According to PBEsol on r2SCAN+rVV10 geometries, a vacuum-separated HfO2 (101) slab containing 5 cation planes and constructed from the tetragonal structure (space group P42/nmc) (planes indexed using lattice constants 3.6, 3.6, 5.2 Å, after adsorption of 3 H2O on each face of the 45 Å² cell) (remark: the same calculation in r2SCAN+rVV10 missed its lab check; the bare film is only metastable; it may have no barrier to the lower form; only metastable) has a [E(slab + n H2O) − E(bare slab) − n E(H2O)]/n of -1.234 eV.